{"formula": "bare (111)-oriented platinum surface", "case": "surface Pt atom (bonded to 9 Pt, and to W of the adsorbate; 0.1 Å above the adsorbate-free surface's top heavy atom; one of 3 alike) beside the adsorbed product of the step WCl5 → WCl4* + Cl*, θ = 0.94 nm⁻²", "xc": "RPBE ΔSCF on r²SCAN+rVV10 geometries", "remark": "its lab check passed, but had no case like this; the program warned about the relaxation's electronic state; the product may have lower forms", "core-level Pt 4f7/2 binding energy (from the Fermi level, calibrated to one measured line) [eV]": 71.28, "core-level Pt 4f7/2 binding-energy shift (relative to the substrate's own line) [eV]": 0.21}